DFT results

r²SCAN gives Sn3Si4C3Ge4 (space group R3m) (remark: doubtful: it includes the strain energy of another functional's geometry) a formation energy of 0.43 eV per atom.
LDA gives a sheet of SnSeS an ionization potential of 6.28 eV.
GGA-PBEsol predicts that Fe6CoMn (space group Pmm2) has a volume of 10.0 Å³ per atom.
r²SCAN gives NiMnInAl (space group P4/mmm) (biaxially strained by +3% in the (001) plane, cell otherwise fixed) a net magnetic moment of 0.83 μB per atom.
vdW-DF2 gives NiAg2GeO4 (space group Pmm2) (biaxially strained by +2% in the (001) plane, cell otherwise fixed) a density of states within about 0.2 eV of the Fermi level of 0.251 states/eV per atom, a spin polarisation near the Fermi level of 47.37 % and a largest spin moment on one atom of 0.792 μB.
MACE-MPA-0 (machine-learned potential) predicts that AuCoPtSn (space group F-43m) has an elastic constant C11 of 108.7 GPa, an elastic constant C12 of 148.6 GPa and an elastic constant C44 of 21.43 GPa.
GGA-PBEsol predicts that WSi2 (tungsten disilicide) (space group Fm-3m) has a density of states within about 0.2 eV of the Fermi level of 0.773 states/eV per atom and an energy relative to the P6222 structure of 857.4 meV/atom.
GGA-PBE gives HfVRe (space group Imma) (remark: doubtful: it includes the strain energy of another functional's geometry) a formation energy of -0.44 eV per atom.
PET-OMat-S (machine-learned potential) predicts that SnGe4S2Se3 (space group R3m) has a lowest optical phonon at the zone centre (negative if imaginary) of 36.29 cm⁻¹.
LDA gives Zr2SrBaO6 (space group Fm-3m) (under biaxial strain of -2.4% in the (001) plane) a density of 6.170 g/cm³, a mean distance to the nearest neighbour of 2.195 Å, a shortest distance from Ba to its first shell of neighbours of 2.848 Å, a longest distance from Ba to its first shell of neighbours of 2.901 Å and a strain normal to the (001) plane of 1.207 %.
GGA-PBE gives InGaAlP3 (space group P3m1) (+2.4% shear strain between [1-100] and [0001]) a hole mass (harmonic mean over directions) of 0.243 m_e, an energy relative to the unstrained cell of 1.489 meV/atom and a shear stress of 0.884 GPa.
GGA-PBEsol predicts that Ni3CoSi8 (space group Cmmm) (under biaxial strain of -0.5% in the (001) plane) has a longest distance from Ni to its first shell of neighbours of 2.329 Å and a strain normal to the (001) plane of 0.393 %.